Computed values

amorphous InGaZnO4 (cooled at 3 K/ps), O atom (neighbours Ga at 2.01 Å (which has 5 O), In at 2.06 Å (5 O), Zn at 2.10 Å (4 O), In at 2.19 Å (6 O); 3.85 Å from the defect) at interstitial H (charge -1; as H on metal; nearest metals In at 1.8 Å, Ga at 2.1 Å, Ga at 2.6 Å, Ga at 2.8 Å and Ga at 2.8 Å) / LAK ΔSCF on r²SCAN geometries (remark: not checked against measurements; a learned potential made the glass; usually not the lowest form at this charge; includes a lasting rearrangement of the glass; without the cell's charged background, about 0.2 eV higher per unit of positive charge) / oxygen 1s core-level binding energy minus its mean value in the film without defects -0.08 eV